Calculated properties

The Mn<sub>W</sub> defect in hexagonal WO<sub>3</sub> (P6/mmm) (with 11.1% manganese) was studied in SCAN+rVV10, where its net spin magnetization integrated over the cell equals 5 μB and its max. atomic spin moment m<sub>s</sub> equals 2.537 μB.
The Sb<sub>Te</sub> defect in BaH<sub>2</sub>TeO<sub>2</sub>F<sub>4</sub> (Pmn2<sub>1</sub>) (on 1 of 4 sublattice sites) was studied in r2SCAN meta-GGA, where its net spin magnetization integrated over the cell equals 1 μB and its max. atomic spin moment m<sub>s</sub> equals 0.193 μB.
A neutral Al vacancy (site 5 of 8) in Al8PAs5Sb2 (Cm) (32-atom cell) was studied in BEEF-vdW (remark: doubtful), where its net spin magnetization integrated over the cell equals 0.415 μB and its max. atomic spin moment m<sub>s</sub> equals 0.047 μB.
Within r2SCAN meta-GGA, the Fe<sub>Sn</sub> defect in rock-salt SnSe (Fm-3m) (on 1 of 16 sublattice sites) is found to have a net spin magnetization integrated over the cell of 4 μB and a max. atomic spin moment m<sub>s</sub> of 3.373 μB.